compound	space group	case	experiment	theory	result
TiRuO4	P21/c	-	-	MACE-MPA-0 (machine-learned potential)	average volume per atom 10.8 Å3/atom
Cu2O5Y2	C2/m	(1 0 0) surface plane, 17.2 Å film	-	LDA	WF 5.41 eV
CuGe2P3	Imm2	(1 0 0) surface plane, 7.6 Å film	bulk CuGe2P3 (phase not stated): band gap = 0.9 eV (298 K)	LDA	calculated bandgap energy 0.00 eV
BiCdGaTe	R3m	-	-	BEEF-vdW	calculated bandgap energy 0.00 eV
IrYZn	Cmcm	(1 0 0) surface plane, 4.1 Å film	-	HSEsol	density of states N(E) averaged over approximately EF ± 0.2 eV 0.336 states/eV per atom
In4PtSc5	P4/mmm	(1 1 0) surface plane, 9.2 Å film	-	PBEsol	surface energy per unit area 1.12 J/m²
In3AsSSe2	Pmn21	(100) surface, 8.2 Å film	-	PBEsol	CBM depth below vacuum 4.42 eV
Au3Ca2Sn2	C2/m	neutral Sn_Au defect (11-fold site), 42-atom cell	-	HSE12s	density of states N(E) averaged over approximately EF ± 0.4 eV 0.249 states/eV per atom